Experiment gives SiC (alpha, P63mc) a shear modulus of 180 GPa (ceramic, 298 K, sintered, nearly fully dense, B and C sintering aids). Experiment gives SiC (α (mainly 6H), P63mc) a Young's modulus of 410 GPa (ceramic, 99.3% dense, sintered with 3700 ppm B, minor graphite). When 14H-silicon carbide is calculated with r²SCAN, the shear modulus is 203 GPa and the Young's modulus is 469 GPa.
We ran r²SCAN on Zr12Sn3VO32 [I-42m] and found that its shear modulus is 44 GPa and its Young's modulus is 125 GPa.
We ran r2SCAN+U+rVV10 on CaMg14FeO16 [Pmmm] and found that its shear modulus is 124 GPa and its Young's modulus is 297 GPa.
We ran r2SCAN+rVV10 on Sn2Mg2As3P [C2] and found that its shear modulus is 26 GPa and its Young's modulus is 67 GPa.